Computed values

Task: estimate the DFT-HSE06 result for a Zr substitutional on La (Zr_La) in A-lanthanum(III) oxide (charge 0, spin 1/2, about Cs symmetry, nucleus: O with 1 Zr at 2.17 Å and 3 La at 2.47 to 2.59 Å, 2.17 Å from the atom with the most spin) (remark: this charge is never the stable one).
Answer: integrated p spin density inside the atomic PAW sphere 0.004 electrons

Q: What does harmonic transition-state theory on optB88-vdW//rev-vdW-DF2 give for the reaction RuO(cymene)* → RuO* + cymene* on Ru(10-15) (cymene: p-cymene) (remark: the same calculation in rev-vdW-DF2 missed its lab check on barriers)?
A: The 300 °C reverse rate constant per site at unit coverages, log10(k/s⁻¹) is 8.2.

Task: estimate the DFT-HSE06 result for a Cl interstitial defect (Cl_i) in Si (elemental silicon) (charge 0, spin 1/2, about C2 symmetry, nucleus: Cl with 2 Si at 2.17 Å, part of the defect, 2.17 Å from the atom with the most spin) (remark: the cell is far too small for this state; sensitive to the k-mesh; the isotropic part lacks core polarization; in a test radical the isotropic part was over 25% off the all-electron value).
Answer: isotropic part of the ³⁵Cl hyperfine interaction 43.7 MHz and ³⁵Cl dipolar hyperfine constant T (A∥ = a_iso + 2T) -1.28 MHz

Task: estimate the HISS result for the C–H complex (C_O–H_i) in β-gallia [C2/m] (on O bonded to 3 Ga at 1.91 Å on average, magnetization 0 μB per cell at charge +1 and 1 μB per cell at charge 0, not the lowest-energy form at charge +1) (remark: one charge is never the lowest (negative U); this method missed its lab check).
Answer: (+1/0) charge transition level above the VBM 3.35 eV and (+1/0) charge transition level below the CBM 2.04 eV

Q: What does r2SCAN+rVV10 on rev-vdW-DF2 geometries give for an ordered monolayer of the phosphonic acid C12H24F3O3P (R-PO(OH)2 → RPO3H* + H*, R = 12,12,12-trifluorododecyl, H* on a surface anion) on clean wz-ZnO(10-10) surface (2.98 molecules/nm², 1 per cell) (remark: not checked against measurements)?
A: The energy of reaction per attached molecule starting from the unfunctionalised substrate and the gas (negative if downhill) is -4.40 eV.

Task: estimate the transition-state theory with Eckart tunneling on r2SCAN-D4//ωB97X-D3(BJ) result for the protonolysis reaction SiH2I2(g) + CH3CH(CH3)OH(g) → SiH2IOCH(CH3)2(g) + HI(g) (remark: the same calculation in ωB97M-V missed its lab check on rates).
Answer: log₁₀ of the second-order rate constant (cm³ molecule⁻¹ s⁻¹) in the infinite-pressure limit at 100 °C -17.4, log₁₀ of the second-order rate constant (cm³ molecule⁻¹ s⁻¹) in the infinite-pressure limit at 200 °C -17.0, log₁₀ of the second-order rate constant (cm³ molecule⁻¹ s⁻¹) in the infinite-pressure limit at 300 °C -16.8 and log₁₀ of the second-order rate constant (cm³ molecule⁻¹ s⁻¹) in the infinite-pressure limit at 400 °C -16.6

Task: estimate the DFT-r2SCAN result for GaAlAs2 (P-4m2) doped with beryllium to 6.8×10²⁰ cm⁻³ (6.25% of the gallium sites) (ordered alloy, periodic dopants in charge state q = 0, undoped lattice parameters from r2SCAN, w/o SOC) (remark: not checked against measurements).
Answer: cell volume times rms matrix element of the dopant potential between valence states separated by 0.55 Å⁻¹ and lying 0.21 eV from the band edge 15 eV Å³

Task: estimate the PBEsol ΔSCF on r2SCAN+rVV10 geometries result for an F atom (bonded to Hf of the surface; F-surface Hf 1.90 Å) of reacted NF3 (split into NO (with O from the slab, with no bond to the surface) and 3 × F (on Hf)) on fluorinated monoclinic HfO2(001), with 7.6 bridging F per nm² (coverage 0.95 per nm²) (remark: its lab check passed, but had no case like this; one of several forms of this termination; the surface is metastable, as it has a lower form; other products may be lower).
Answer: F 1s binding energy (referenced to the vacuum level of the adsorbate-free surface, calibrated to one measured line) 689.75 eV

Task: estimate the DD-PBE0 on HSE06 geometries result for the S–Si complex (S_Ge–Si_Ge) in Ge (germanium) (at the measured lattice, charge +1, spin 1/2, about Cs symmetry, nucleus: Ge with 4 Ge at 2.42 to 2.44 Å, 2.42 Å from the atom with the most spin) (remark: the isotropic part lacks core polarization).
Answer: isotropic ⁷³Ge hyperfine constant 1.36 MHz and anisotropic ⁷³Ge hyperfine coupling constant b (A∥ = a + 2b) -1.30 MHz

Task: estimate the transition-state theory on RPBE//r2SCAN+rVV10 result for the reaction O-H* + O-Al(NMe2)2* → (O)2Al(NMe2)* + HNMe2 (later ligand exchange; following O-H* + Al(NMe2)3 → O-Al(NMe2)2* + HNMe2; the grafted Al is bonded to one O and one OH of the surface) on a-SiO2 slab with a surface OH concentration of 4.1 per nm² (cell area 1.45 nm²) (remark: r2SCAN+rVV10 missed its lab check on barriers; may be largely strain; one patch of a glass that a learned potential made; the products lie above the transition state; this method's largest rise lies between other states).
Answer: log10 of the rate constant of crossing the barrier in s⁻¹ from the start of the path at 100 °C 10.4, log10 of the rate constant of crossing the barrier in s⁻¹ from the start of the path at 200 °C 11.0, log10 of the rate constant of crossing the barrier in s⁻¹ from the start of the path at 300 °C 11.3 and log10 of the rate constant of crossing the barrier in s⁻¹ from the start of the path at 400 °C 11.6

Task: estimate the r2SCAN molecular dynamics result for the recoil ejection of GeCl from the surface of 2×1 reconstructed Si0.5Ge0.5(100) surface, each dimer atom bearing one H, with Cl substituted for H at a density of 6.5 per square nanometre (outward-normal kick to the whole GeCl group, 2 Ge-Ge and 1 Ge-Si bonds to the surface, Ge 2.05 Å below the highest atom, 1.22 nm² cell, 0 K, one trajectory, 7.012 eV recoil).
Answer: potential energy change at 15.48 fs 0.82 eV, potential energy change at 31.79 fs 2.37 eV, potential energy change at 50.4 fs 3.50 eV, potential energy change at 76.49 fs 4.10 eV, potential energy change at 100.34 fs 4.34 eV and potential energy change at 132.13 fs 4.82 eV

Task: estimate the DFT-HSE06 result for an O vacancy with added S near the interface of HfO2/SiO2 on Si0.75Ge0.25(001) strained to Si (in a-SiO2, 0.1 Å from Si0.75Ge0.25/SiO2 interface 1 at the top Si0.75Ge0.25(001) surface) (remark: one site in one model; the defect moves or rebonds away from this site).
Answer: M_tot (spin) for charge state +2 0.00 μB, nearest-neighbor distance of the S atom, to Si, charge state +2 2.051 Å and IAO atomic charge of S for the defect in charge state +2 -0.37 e